Calculated properties

trigonal Th<sub>2</sub>AsON (space group P3m1) was studied in r²SCAN+rVV10, where its cell volume per atom equals 19.8 Å^3/atom.
Within DFT-r2SCAN, monoclinic Ca<sub>2</sub>Au<sub>2</sub>O<sub>3</sub> (space group C2/m) is found to have a density ρ of 6.75 g cm⁻³, a decomposition energy ΔE<sub>d</sub> (compound minus competing phases) of 109 meV per atom and a cohesive energy E<sub>c</sub> of 4.63 eV/atom.